DFT results

formula & symmetry & system & functional & remark & heat of formation [eV atom⁻¹] \\
\hline
C2 Ge1 Pb2 Sn1 & #119 & - & HSE & - & 1.07 \\
Ge1 Ir3 Ni2 Si4 & #38 & - & SevenNet-0 (machine-learned potential) & - & -0.46 \\
Nb7 O30 W6 & #143 & - & BLYP & - & -2.53 \\
Au1 Os2 Y3 & #123 & - & LDA & doubtful: it includes the strain energy of another functional's geometry & -0.40 \\
Mn4 Nb5 W1 & #123 & - & PET-OMat-S (machine-learned potential) & - & -0.09 \\
Ag1 O2 Sm1 & #166 & - & GGA-PBEsol & - & -2.07 \\
Pb3 S1 Sn3 Te5 & #8 & - & GGA-PBEsol & - & -0.34 \\
Pt1 Rh5 & #65 & - & HSE & - & -0.02 \\
Cr2 Hf1 N5 Ti2 & #160 & R3m-type order, 10% pairs of dissimilar atoms & r²SCAN & not the ground state; doubtful & -1.43 \\
Co4 Si5 V1 & #156 & - & r²SCAN & - & -0.27 \\
Pb2 S3 Se1 Sn2 & #166 & - & PET-OMAD-S (machine-learned potential) & - & -0.50 \\
CaCu2O3 & Cmmm & - & BEEF-vdW & doubtful: it includes the strain energy of another functional's geometry & -1.37 \\